First-principles data

barium manganite in #160
functional: B1WC
theoretical widest DOS gap near the Fermi level E_F: 3.385 eV
theoretical electronic gap between occupied and empty levels: 3.385 eV
maximum atom-resolved spin moment: 2.792 μB
observed: BaMnO3 (hexagonal, P63/mmc): ordered moment 3 μB (for Mn, 1.8 K)

L21 GaNi2Sc(110) slab, d_slab = 10.5 Å
functional: PBEsol
E_vac − E_F: 3.9 eV

Y5AsSb4 in I4/mmm, (100) surface, 8.6 Å film
functional: HSE06
theoretical energy band gap: 0.0 eV

ordered HgSe0.25S0.75 in #6
functional: PET-OMat-S+D3(BJ) (machine-learned potential)
V/N: 25 A^3/atom

cubic boron nitride
functional: evGW0@r2SCAN
theoretical widest DOS gap near the Fermi level E_F: 6.060 eV
theoretical electronic gap between occupied and empty levels: 6.060 eV
observed: band gap 6.4 eV (zincblende, 300 K, indirect)

AsYZr(100) slab in #129, d_slab = 4.1 Å
functional: r2SCAN
electronic density of states near the Fermi level (within about 0.2 eV): 1.662 states/eV per atom

Nb2ScSi2(100) slab in #127, d_slab = 6.9 Å
functional: HISS
E_vac − E_F: 3.9 eV

AlGa2Sr(010) slab in #62, d_slab = 10.4 Å
functional: HISS
E_vac − E_F: 3.8 eV

ZrSnS4 in P21, V substituting for Zr, 1 in 4
functional: evGW0@r2SCAN
theoretical widest DOS gap near the Fermi level E_F: 0.992 eV
theoretical electronic gap between occupied and empty levels: 0.992 eV

InAl3As2Sb2 in R3m, neutral Sb vacancy (site 2 of 2), 32-atom cell
functional: LDA
remark: doubtful: a missing or small moment may come from starting with too little spin, or none
theoretical electronic gap between occupied and empty levels: 0.000 eV

AgGaSe3Zn(010) slab in #8, d_slab = 8.0 Å
functional: PBEsol
ionization potential: 5.6 eV

Cu2HfIn, slab model of the (110) surface, approx. thickness 9 Å, Co instead of the outermost Cu
functional: HSE06
remark: doubtful: the result may owe much to the strain of another method's geometry
electronic density of states near the Fermi level (within about 0.2 eV): 0.370 states/eV per atom
spin polarisation in the vicinity of the Fermi level: 25.82 %
maximum atom-resolved spin moment: 1.799 μB

AgNiPt4 in #123
functional: PBEsol+SOC
magnetization M: 0.2 μB per atom

CHfNTi in #99
functional: r2SCAN
electronic density of states near the Fermi level (within about 0.4 eV): 0.277 states/eV per atom

NiPdSnTi in #216
functional: WC
electronic density of states near the Fermi level (within about 0.2 eV): 0.643 states/eV per atom
mean Fermi velocity ⟨v_F⟩: 3.150 10⁵ m/s

BiSb2Te4 in #166, 2D form, 1-layer
functional: rVV10
remark: doubtful: differences from other cells or methods may come from unequal k-meshes, smearings or other settings
cleavage energy: 0.5 J m⁻²